Task: estimate the r2SCAN+rVV10//rev-vdW-DF2 result for the reaction Co(iPr-amd)2* → Co(CH3CH(CH2)NC(CH3)NCH(CH3)CH3)(iPr-amd)* + H* on Co/Si-terminated CoSi(100) precovered with 14.1 Si per nm² (1.56 nm² cell, iPr-amd: N,N'-diisopropylacetamidinate) (remark: the same calculation in rev-vdW-DF2 missed its lab check on clean surfaces' barriers; the surface itself rearranges; the clean surface was searched harder than the layer; DFT didn't follow the whole path; the slab's lower magnetic state isn't used; may be bound too weakly, as this method favours another spin; it binds differently on the clean surface).
Answer: ETS(covered) − ETS(clean), both relative to the gas phase 4.10 eV